Simulation summary

BeHg3SeTe3 (R3m, rhombohedral); DFT (PBEsol); elastic constant C44: 14.92 GPa; Poisson's ratio (Hill average): 0.349; longitudinal speed of sound in a polycrystal: 3.016 km/s; transverse speed of sound in a polycrystal: 1.454 km/s; elastic Debye temperature: 156.8 K
CoNi2 (I4/mmm, tetragonal), +0.5% biaxial strain parallel to (001); SevenNet-0 (machine-learned potential); lowest optical phonon at the zone centre (negative if imaginary): 165.0 cm⁻¹